Computed values

Re-site Ta (Ta_Re) in ReSTe [#119] (1/8 substitution) was studied in DFT (PBE), where its computed gap between the highest occupied and lowest unoccupied levels equals 0.000 eV. In₂Sc₂Y₄SN₇ [#107] (middle pair) was studied in DFT-LDA, where its computed gap between the highest occupied and lowest unoccupied levels equals 0.000 eV. Neutral S on the Sn site (S_Sn) in SnTiS₄ [#164] (24-atom simulation cell, -1.2% equibiaxial strain parallel to (0001)) was studied in DFT-LDA, where its computed gap between the highest occupied and lowest unoccupied levels equals 0.110 eV. P substituting for Si in beta-MoSi2 [P6222] (5.56% P) was studied in MS2, where its computed gap between the highest occupied and lowest unoccupied levels equals 0.000 eV. Neutral H in an interstitial position (Hᵢ) in Al₂CTe [#160] (64-atom simulation cell) was studied in DFT (PBEsol), where its computed gap between the highest occupied and lowest unoccupied levels equals 0.000 eV and its computed width of the largest electronic gap close to EF equals 0.239 eV. Ru-site Ni (Ni_Ru) in FeSi-type ruthenium monosilicide [#198] (1/16 substitution) was studied in PW91, where its computed gap between the highest occupied and lowest unoccupied levels equals 0.000 eV. Within r2SCAN meta-GGA, neutral Te on the Ge site (Te_Ge) (site 2 of 3) in ordered GeS₀.₂₅Te₀.₇₅ [#8] (32-atom simulation cell) is found to have a computed gap between the highest occupied and lowest unoccupied levels of 0.000 eV. Within DFT-LDA, Ga5AlSb6 [P3m1] is found to have a computed gap between the highest occupied and lowest unoccupied levels of 0.019 eV. A neutral Fe monovacancy (V_Fe) in FeCsS₂ [#44] (32-atom simulation cell) was studied in DFT (PBE), where its computed gap between the highest occupied and lowest unoccupied levels equals 0.102 eV. Within DFT (PBE), P substituting for Si (site 4 of 4) in SnGe7Si4 [Cm] (12.5% P) is found to have a computed gap between the highest occupied and lowest unoccupied levels of 0.000 eV. Ge3Si [P-6m2] was studied in AM05, where its computed gap between the highest occupied and lowest unoccupied levels equals 0.024 eV. Neutral P on the In site (P_In) (next to 3 As and 1 P) in AlIn₂P₂As [#156] (24-atom simulation cell) was studied in r2SCAN0, where its computed gap between the highest occupied and lowest unoccupied levels equals 1.031 eV. Within DFT (PBE), a neutral Mo vacancy (site 1 of 3) in WMo3Se2Te6 [P3m1] (36-atom cell) is found to have a computed gap between the highest occupied and lowest unoccupied levels of 0.000 eV. Within B3LYP, Ga-site Ti (Ti_Ga) (site 1 of 2) in InGa₂P₃ [#156] (1/8 substitution) is found to have a computed gap between the highest occupied and lowest unoccupied levels of 0.000 eV. Within DFT (PBEsol), In-site Zn (Zn_In) (site 5 of 5) in GaIn₅As₆ [#6] (1/10 substitution) is found to have a computed gap between the highest occupied and lowest unoccupied levels of 0.000 eV. Within AM05, Se-site C (C_Se) in hafnium silicon selenide (HfSiSe) [#129] (doped at 1 in 16, biaxially strained by -1% in the (001) plane) is found to have a computed gap between the highest occupied and lowest unoccupied levels of 0.000 eV.